Computed values

Q: What does r²SCAN+rVV10 give for a 2D sheet of monoclinic SnGeSe2 [#14] (number of layers: 2)?
A: The VBM depth below vacuum is 4.8 eV.

Task: estimate the DFT (PBEsol) result for the hexagonal HoH3O3 (0001) surface (thickness t = 3.5 Å).
Answer: E_vac − E_CBM 3.3 eV

Q: What does r²SCAN+rVV10 give for a substitutional Nb impurity at the Ta site in tetragonal ScGe2TaO8 [#82] (site fraction 1/4)?
A: The calculated max. energy gap near E_F is 3.512 eV and the calculated E_gap (HOMO-LUMO) is 3.512 eV.

Task: estimate the r²SCAN+D3(BJ) result for a neutral H interstitial in HfMoAs [P31m] (27-atom cell, from the pure elements).
Answer: defect formation energy -0.1 eV

Q: What does HSE06 hybrid DFT give for antiperovskite Mn4N [Pm-3m]?
A: The highest spin moment of any atom is 4.104 μ_B.
Experimentally, it has an ordered moment of 4 μB (for Mn, corner site, approximate).

Task: estimate the HSE06 hybrid DFT result for a neutral vanadium vacancy (site 2 of 3) in monoclinic V3SnO8 [#3] (relative to the pure elements, supercell of 24 atoms) (remark: doubtful: it includes the strain energy of another functional's geometry).
Answer: defect formation energy 7.7 eV

Q: What does r²SCAN+D3(BJ) give for a substitutional Br impurity at the Te site (site 3 of 3) in monoclinic zirconium tritelluride (ZrTe3) [#11] (site fraction 1/24) (remark: doubtful)?
A: The DOS near E_F (about ±0.4 eV) is 0.243 states/eV per atom.

Task: estimate the HSE06 hybrid DFT result for the tetragonal YTiIr2Al (100) surface [#119] (thickness t = 4.0 Å).
Answer: calculated band gap E_g 0.0 eV

Q: What does MACE-MPA-0 (machine-learned potential) give for a neutral Se vacancy (site 7 of 7) in trigonal Hf3Ta2S3Se7 [#156] (relative to the pure elements, supercell of 45 atoms) (remark: doubtful: it includes the strain energy of another functional's geometry)?
A: The defect formation energy is 2.7 eV.

Q: What does rVV10 give for rhombohedral BaBi2O4 [#166]?
A: The calculated band gap E_g is 2.2 eV.

Task: estimate the HSE06 hybrid DFT result for the (110) surface of Ba2CaRuO6 [Fm-3m] (5.9 Å film) (remark: not the ground state).
Answer: calculated band gap E_g 1.9 eV

Task: estimate the r2SCAN meta-GGA result for the tetragonal Hf2Al (100) surface [#140] (thickness t = 13.5 Å).
Answer: surface formation energy 2.2 J/m²